Calculated properties

- bare Mo(110) versus amorphous InGaZnO4 with 6.9 OH per nm², initial uptake of MoO2Cl2 after the inhibitor aniline (100 Pa; a full layer wherever it stays), precursor at 10 Pa: transition-state theory on optB88-vdW//r2SCAN+rVV10 (no better than guessing on published processes) (remark: r2SCAN+rVV10 missed its lab check on sticking probabilities; first steps on ideal surfaces, not a film's selectivity; one patch of a glass that a learned potential made; the limits are for a further step that takes 1 s or no time; the slab has a lower form; this approach missed its lab check on selectivity; uptake on Mo(110) may be too high) lower limit of the common logarithm of the Mo(110)-to-InGaZnO4 uptake-rate ratio at 250 °C -5.6, upper bound of log_10(r_Mo(110)/r_InGaZnO4), r = uptake rate, at 250 °C 10.6